DFT results

crystal & system & functional & remark & (+1/-1) charge transition level above the VBM of monoclinic HfO$_{2}$ [eV] \\
\hline
H_i near the m-HfO$_{2}$(001)/a-SiO$_{2}$ interface & 4.7 Å deep in monoclinic HfO$_{2}$ as measured from interface 1, binding 1 O when charged +1 and 3 Hf when charged -1 & HISS & one site in one model; the same calculation in HSE06 missed its lab check & 4.70 \\